First-principles data

Task: estimate the r2SCAN result for Pd2PtAg5 (space group Immm).
Answer: shortest Pd–Ag distance 2.66 Å, smallest silver–silver separation d$_{min}$ 2.72 Å and smallest platinum–platinum separation d$_{min}$ 2.77 Å

Q: What does r2SCAN+rVV10 give for C$_6$H$_8$N$_2$O$_2$ (space group P2$_1$/c)?
A: The N quadrupolar coupling magnitude is 1.75 MHz and the frequency of the uppermost N NQR line is 1.48 MHz.